Computed values

Q: What does HSE06 hybrid DFT give for Si incorporated on the Al sublattice in cubic Ga3AlP4 [P-43m] (an ordered alloy, with the pure elements as reservoirs) (remark: not checked against measurements)?
A: The defect formation enthalpy with the Fermi energy at midgap is 1.22 eV, the favored charge state for the Fermi level at the gap center is 1 e and the charge-state +1 formation energy (E_F at the VB maximum) is 0.07 eV.

Task: estimate the r²SCAN with HSE06 band edges result for Mg on Ga's site in luzonite Ga3AlAs4 [P-43m] (an ordered alloy, with the pure elements as reservoirs) (remark: not checked against measurements).
Answer: defect formation enthalpy with the Fermi energy at midgap -0.10 eV and favored charge state for the Fermi level at the gap center -1 e

Q: What does r²SCAN+rVV10 with HSE06 band edges give for Bi incorporated on the Se sublattice in rock salt lead selenide (with the pure elements as reservoirs) (remark: not checked against measurements)?
A: The defect formation enthalpy with the Fermi energy at midgap is 2.10 eV and the favored charge state for the Fermi level at the gap center is -1 e.

Q: What does r²SCAN with HSE06 band edges give for Ir incorporated on the Mg sublattice in cubic MgZn7Se8 [F-43m] (an ordered alloy, in the growth that favours it most, with chemical potentials relative to the elements of 0 eV for Ir and -2.32 eV for Mg) (remark: not checked against measurements)?
A: The defect formation enthalpy with the Fermi energy at midgap is 2.36 eV.

Q: What does rev-vdW-DF2 with HSE06 band edges give for Ca on As's site in alpha-As2Te3 [C2/m] (on the 4i site with 3 Te neighbours at a mean 2.67 Å, with the pure elements as reservoirs) (remark: not checked against measurements)?
A: The defect formation enthalpy with the Fermi energy at midgap is -2.65 eV and the favored charge state for the Fermi level at the gap center is -1 e.

Q: What does r²SCAN with HSE06 band edges give for Cd incorporated on the C sublattice in orthorhombic silicon carbodiimide nitride [Aea2] (with the pure elements as reservoirs) (remark: not converged with the cell's size; not checked against measurements)?
A: The defect formation enthalpy with the Fermi energy at midgap is 3.70 eV and the favored charge state for the Fermi level at the gap center is 0.00 e.

Task: estimate the HSE06 hybrid DFT result for Ce on Bi's site in rhombohedral Bi2Se3 [R-3m] (with the pure elements as reservoirs) (remark: a hybrid suits this metal reservoir poorly; not checked against measurements).
Answer: defect formation enthalpy with the Fermi energy at midgap -5.00 eV, favored charge state for the Fermi level at the gap center 0.00 e and charge-state 0 formation energy (E_F at the VB maximum) -5.00 eV

Task: estimate the r²SCAN with HSE06 band edges result for Sc incorporated on the Ga sublattice in cubic GaAl3P4 [P-43m] (an ordered alloy, with the pure elements as reservoirs) (remark: not checked against measurements).
Answer: defect formation enthalpy with the Fermi energy at midgap -0.73 eV and favored charge state for the Fermi level at the gap center 0.00 e

Q: What does HSE06 hybrid DFT give for Zr incorporated on the Al sublattice in cubic InAl3P4 [P-43m] (an ordered alloy, with the pure elements as reservoirs) (remark: a hybrid suits this metal reservoir poorly; not checked against measurements)?
A: The defect formation enthalpy with the Fermi energy at midgap is 0.57 eV, the favored charge state for the Fermi level at the gap center is 1 e, the charge-state +1 formation energy (E_F at the VB maximum) is -0.63 eV and the charge-state 0 formation energy (E_F at the VB maximum) is 0.99 eV.

Task: estimate the HSE06 hybrid DFT result for Co incorporated on the Al sublattice in cubic Ga7AlAs8 [F-43m] (an ordered alloy, with the pure elements as reservoirs) (remark: a hybrid suits this metal reservoir poorly; not checked against measurements).
Answer: defect formation enthalpy with the Fermi energy at midgap 0.93 eV, favored charge state for the Fermi level at the gap center -1 e, charge-state 0 formation energy (E_F at the VB maximum) 1.49 eV and charge-state -1 formation energy (E_F at the VB maximum) 1.67 eV

Task: estimate the rev-vdW-DF2 with HSE06 band edges result for Fe on Al's site in InAlP2 [P-4m2] (with the pure elements as reservoirs) (remark: not checked against measurements).
Answer: defect formation enthalpy with the Fermi energy at midgap 2.17 eV and favored charge state for the Fermi level at the gap center -1 e

Task: estimate the r²SCAN with HSE06 band edges result for interstitial Zn in normal spinel magnesium aluminate (with the pure elements as reservoirs) (remark: a lower state may be missing; not checked against measurements).
Answer: defect formation enthalpy with the Fermi energy at midgap 3.79 eV and favored charge state for the Fermi level at the gap center 2 e

Task: estimate the HSE06 hybrid DFT result for Li on Mg's site in Mg3CdTe4 [P-43m] (an ordered alloy, with the pure elements as reservoirs) (remark: not checked against measurements).
Answer: defect formation enthalpy with the Fermi energy at midgap 0.49 eV, favored charge state for the Fermi level at the gap center -1 e, charge-state +1 formation energy (E_F at the VB maximum) 1.03 eV and charge-state -1 formation energy (E_F at the VB maximum) 1.86 eV

Q: What does HSE06 hybrid DFT give for Sb on Zn's site in MgZn3Se4 [P-43m] (an ordered alloy, with the pure elements as reservoirs) (remark: not checked against measurements)?
A: The defect formation enthalpy with the Fermi energy at midgap is 2.81 eV, the favored charge state for the Fermi level at the gap center is 1 e, the charge-state +3 formation energy (E_F at the VB maximum) is 1.02 eV, the charge-state +2 formation energy (E_F at the VB maximum) is 1.04 eV, the charge-state +1 formation energy (E_F at the VB maximum) is 1.49 eV and the charge-state 0 formation energy (E_F at the VB maximum) is 3.45 eV.

Task: estimate the HSE06 hybrid DFT result for C incorporated on the Se sublattice in orthorhombic antimony selenide [Pnma] (on the 4c site with 3 Sb neighbours at a mean 2.87 Å, with the pure elements as reservoirs) (remark: not checked against measurements).
Answer: defect formation enthalpy with the Fermi energy at midgap 4.26 eV, favored charge state for the Fermi level at the gap center -2 e, charge-state +4 formation energy (E_F at the VB maximum) 1.97 eV, charge-state +2 formation energy (E_F at the VB maximum) 2.90 eV and charge-state -2 formation energy (E_F at the VB maximum) 5.71 eV

Task: estimate the r²SCAN with HSE06 band edges result for Ba incorporated on the Zn sublattice in orthorhombic MgZnO2 [Pmc2_1] (an ordered alloy, with the pure elements as reservoirs) (remark: not converged with the cell's size; not checked against measurements).
Answer: defect formation enthalpy with the Fermi energy at midgap -0.51 eV and favored charge state for the Fermi level at the gap center 0.00 e

Q: What does r²SCAN with HSE06 band edges give for interstitial Pd in cubic SrTiO3 [Pm-3m] (with the pure elements as reservoirs) (remark: a lower state may be missing; not checked against measurements)?
A: The defect formation enthalpy with the Fermi energy at midgap is 2.96 eV and the favored charge state for the Fermi level at the gap center is 2 e.

Task: estimate the r²SCAN+rVV10 with HSE06 band edges result for interstitial Pd in hexagonal cadmium selenide (with the pure elements as reservoirs) (remark: a lower state may be missing; not checked against measurements).
Answer: defect formation enthalpy with the Fermi energy at midgap 1.12 eV and favored charge state for the Fermi level at the gap center 0.00 e

Q: What does r²SCAN+rVV10 with HSE06 band edges give for Pb incorporated on the Bi sublattice in monoclinic BiSbTe3 [P2/m] (an ordered alloy, with the pure elements as reservoirs) (remark: an unsure finite-size correction; not checked against measurements)?
A: The defect formation enthalpy with the Fermi energy at midgap is -0.32 eV and the favored charge state for the Fermi level at the gap center is -1 e.

Task: estimate the HSE06 hybrid DFT result for S incorporated on the F sublattice in alpha-aluminum fluoride (with the pure elements as reservoirs) (remark: not checked against measurements).
Answer: defect formation enthalpy with the Fermi energy at midgap 7.07 eV, favored charge state for the Fermi level at the gap center 0.00 e, charge-state +3 formation energy (E_F at the VB maximum) -2.71 eV, charge-state +1 formation energy (E_F at the VB maximum) 3.18 eV, charge-state 0 formation energy (E_F at the VB maximum) 7.07 eV and charge-state -1 formation energy (E_F at the VB maximum) 13.46 eV

Q: What does HSE06 hybrid DFT give for Ba incorporated on the Al sublattice in cubic aluminum phosphide (with the pure elements as reservoirs) (remark: not checked against measurements)?
A: The defect formation enthalpy with the Fermi energy at midgap is 2.75 eV, the favored charge state for the Fermi level at the gap center is 0.00 e, the charge-state 0 formation energy (E_F at the VB maximum) is 2.75 eV and the charge-state -1 formation energy (E_F at the VB maximum) is 4.04 eV.

Q: What does rev-vdW-DF2 with HSE06 band edges give for Ni incorporated on the Mo sublattice in 2H-molybdenum diselenide [P6_3/mmc] (with the pure elements as reservoirs) (remark: not checked against measurements)?
A: The defect formation enthalpy with the Fermi energy at midgap is 3.64 eV and the favored charge state for the Fermi level at the gap center is -1 e.

Q: What does rev-vdW-DF2 with HSE06 band edges give for Li incorporated on the Mo sublattice in 2H-molybdenum ditelluride (with the pure elements as reservoirs) (remark: not checked against measurements)?
A: The defect formation enthalpy with the Fermi energy at midgap is 2.11 eV and the favored charge state for the Fermi level at the gap center is -1 e.

Q: What does rev-vdW-DF2 with HSE06 band edges give for Ca incorporated on the Ti sublattice in rhombohedral barium titanate (with the pure elements as reservoirs) (remark: not checked against measurements)?
A: The defect formation enthalpy with the Fermi energy at midgap is 3.16 eV and the favored charge state for the Fermi level at the gap center is -2 e.

Q: What does HSE06 hybrid DFT give for interstitial Ag in HZO [P-1] (an ordered alloy, with the pure elements as reservoirs) (remark: a lower state may be missing; not checked against measurements)?
A: The defect formation enthalpy with the Fermi energy at midgap is 4.28 eV, the favored charge state for the Fermi level at the gap center is 1 e, the charge-state +3 formation energy (E_F at the VB maximum) is -1.19 eV, the charge-state +2 formation energy (E_F at the VB maximum) is 0.00 eV, the charge-state +1 formation energy (E_F at the VB maximum) is 1.56 eV and the charge-state -1 formation energy (E_F at the VB maximum) is 10.98 eV.

Q: What does rev-vdW-DF2 with HSE06 band edges give for interstitial Pd in zircon-type ZrSiO4 (with the pure elements as reservoirs) (remark: a lower state may be missing; not checked against measurements)?
A: The defect formation enthalpy with the Fermi energy at midgap is 5.01 eV and the favored charge state for the Fermi level at the gap center is 0.00 e.

Task: estimate the HSE06 hybrid DFT result for vanadium incorporated on the B sublattice in monoclinic Al7BN8 [Cm] (an ordered alloy, with the pure elements as reservoirs) (remark: a hybrid suits this metal reservoir poorly; not checked against measurements).
Answer: defect formation enthalpy with the Fermi energy at midgap -1.71 eV, favored charge state for the Fermi level at the gap center 0.00 e, charge-state +2 formation energy (E_F at the VB maximum) -4.65 eV, charge-state +1 formation energy (E_F at the VB maximum) -3.59 eV, charge-state 0 formation energy (E_F at the VB maximum) -1.71 eV and charge-state -1 formation energy (E_F at the VB maximum) 2.29 eV

Q: What does rev-vdW-DF2 with HSE06 band edges give for Ba on Hf's site in 1T-HfS2 [P-3m1] (with the pure elements as reservoirs) (remark: not checked against measurements)?
A: The defect formation enthalpy with the Fermi energy at midgap is 2.64 eV and the favored charge state for the Fermi level at the gap center is 0.00 e.

Task: estimate the rev-vdW-DF2 with HSE06 band edges result for Er incorporated on the Mg sublattice in tetragonal MgZnSe2 [P-4m2] (an ordered alloy, with the pure elements as reservoirs) (remark: the guest's 4f shell is frozen; not checked against measurements).
Answer: defect formation enthalpy with the Fermi energy at midgap -0.56 eV and favored charge state for the Fermi level at the gap center 1 e

Task: estimate the rev-vdW-DF2 with HSE06 band edges result for Rh incorporated on the Ca sublattice in fluorite calcium fluoride (with the pure elements as reservoirs) (remark: not checked against measurements).
Answer: defect formation enthalpy with the Fermi energy at midgap 9.39 eV and favored charge state for the Fermi level at the gap center 0.00 e

Q: What does rev-vdW-DF2 with HSE06 band edges give for K incorporated on the As sublattice in alpha-arsenic triselenide (on the 4e site with 3 Se neighbours at a mean 2.42 Å, with the pure elements as reservoirs) (remark: not checked against measurements)?
A: The defect formation enthalpy with the Fermi energy at midgap is -1.04 eV and the favored charge state for the Fermi level at the gap center is 0.00 e.